Computed values

## Mg(ClO4)2 (P21/c, no. 14)
r²SCAN+U, scaled to measurement results
energy of Mn²⁺'s emission from r2SCAN+U: 1.98 eV

## spinel CdAl2O4
r²SCAN+U, scaled to measurement results
energy of Mn²⁺'s emission from r2SCAN+U: 2.47 eV